Sr2BN2Br (R-3m, #166) / DFT-r2SCAN / formation energy: -1.67 eV/atom
AgK2F5 (P4/mmm, #123) / DFT (LDA) / formation energy: -2.17 eV/atom
ordered Hf0.5Zr0.5Rh2 (F-43m, #216) / MACE-MPA-0 (machine-learned potential) / formation energy: -0.62 eV/atom
IrRu3 (P63/mmc) / DFT-PBEsol / formation energy: -0.06 eV/atom